First-principles data

Formula & System & Functional & Average distance between the defect S atom and 3 neighboring Si atoms [Å] & Total magnetic moment (spin contribution) [Bohr magnetons] \\
\hline
4H-silicon carbide & S incorporated on the C sublattice next to vanadium incorporated on the Si sublattice, 4H polytype, charge state +3, C_3v symmetry & r²SCAN & 2.194 & 0 \\